Calculated properties

Compound & Space group & System & Method & Remark & Surface energy [J/m2] \\
\hline
NpB12 & Fm-3m & (001) surface, 3.7 Å film & LDA & doubtful: it includes the strain energy of another functional's geometry & 4.2 \\
AuCu$_{3}$ & Pmmm, orthorhombic & (110) slab, 4.3 Å film & r2SCAN & - & 1.3 \\
La$_{2}$Se$_{5}$Sn & Pbam, orthorhombic & (100) slab, 12.1 Å film & HSE06 & doubtful: it includes the strain energy of another functional's geometry & 0.3 \\
Y2IrSi & Amm2 & (010) surface, 4.1 Å film & PBEsol & - & 1.4 \\
KP$_{2}$Rh$_{2}$ & I4/mmm, tetragonal & (101) slab, 11.1 Å film & PET-OMAD-S (machine-learned potential) & - & 1.0 \\
GaIrRhZn & F-43m, cubic & (110) slab, 8.5 Å film & LDA & doubtful: it includes the strain energy of another functional's geometry & 2.2 \\
Al$_{4}$CuNi & P-3m1, trigonal & (10-10) slab, 9.8 Å film & rev-vdW-DF2 & doubtful: it includes the strain energy of another functional's geometry & 1.3 \\
Al$_{2}$GaSb$_{3}$ & Cc, monoclinic & (010) slab, 6.5 Å film & HISS+SOC & doubtful: it includes the strain energy of another functional's geometry & 0.7 \\
BiIrP & P2$_{1}$/c, monoclinic & (001) slab, 5.9 Å film & PBEsol & - & 1.2 \\
BaBiCu & P-6m2, hexagonal & (11-20) slab, 6.9 Å film & PET-MAD-S 1.6 (machine-learned potential) & - & 0.7 \\
HfZn$_{4}$Zr & Immm, orthorhombic & (100) slab, 4.3 Å film & PET-OMAD-S (machine-learned potential) & - & 1.6 \\
μ-Fe$_{6}$Ta$_{7}$ & - & (10-11) slab, 12.5 Å film & MACE-MPA-0 (machine-learned potential) & - & 2.7 \\
Ag$_{5}$Al & P-3m1, trigonal & (10-10) slab, 10.0 Å film & r²SCAN+SOC & doubtful: it includes the strain energy of another functional's geometry & 1.0 \\
Cu$_{2}$Nb & P6/mmm, hexagonal & (11-20) slab, 10.6 Å film & PBEsol & - & 2.5 \\
Al$_{2}$NiRh & Fm-3m, cubic & (110) slab, 8.3 Å film & PBEsol & - & 1.7 \\
N$_{4}$SiSnZn$_{2}$ & Pmn2$_{1}$, orthorhombic & (110) slab, 8.4 Å film & MACE-MPA-0 (machine-learned potential) & - & 1.3 \\
tetragonal BaO2 & I4/mmm & (100) surface, 20.8 Å film & HSE06 & - & 1.0 \\
Hf$_{3}$Mo$_{2}$Pd & Cmmm, orthorhombic & (010) slab, 20.6 Å film & MACE-MPA-0 (machine-learned potential) & - & 2.3 \\
Ag$_{3}$Au$_{2}$In$_{2}$ & C2/m, monoclinic & (001) slab, 13.1 Å film & PBEsol & - & 0.9 \\
Al$_{3}$In$_{2}$N$_{5}$ & C2, monoclinic & (100) slab, 3.6 Å film & N12 & doubtful: it includes the strain energy of another functional's geometry & 2.0 \\
Ba$_{2}$InO$_{4}$ & I4/mmm, tetragonal & (001) slab, 6.6 Å film & PET-MAD-S 1.6 (machine-learned potential) & - & 0.6 \\
MnV$_{10}$ & C2/m, monoclinic & (001) slab, 14.6 Å film & r2SCAN & - & 2.9 \\
AgAl$_{2}$Co & Fm-3m, cubic & (110) slab, 6.4 Å film & WC & doubtful: it includes the strain energy of another functional's geometry & 1.4 \\
CaIr2RhAl4 & R-3m & (10-10) surface, 6.1 Å film & PBEsol & - & 1.7 \\